{"compound": "bare Ru(0001) versus β-Si3N4(0001) with 6.0 OH and 6.0 NH per nm²", "system": "initial uptake of tricarbonyl(trimethylenemethane)ruthenium after the inhibitor aniline (100 Pa; a layer with a one-molecule gap in each cell wherever it stays), precursor at 10 Pa", "method": "transition-state theory on r²SCAN+rVV10 (no better than guessing on published processes)", "remark": "this method missed its lab check on sticking probabilities; first steps on ideal surfaces, not a film's selectivity; the limits are for a further step that takes 1 s or no time; the slab has a lower form; this approach missed its lab check on selectivity; uptake on Ru(0001) may be too high; uptake on hydroxylated Si3N4 may be too low", "lower bound of log10 of the Ru(0001)-to-hydroxylated-Si₃N₄ uptake-rate ratio at 350 °C": 11.5, "upper bound of log10 of the Ru(0001)-to-hydroxylated-Si₃N₄ uptake-rate ratio at 350 °C": 13.9}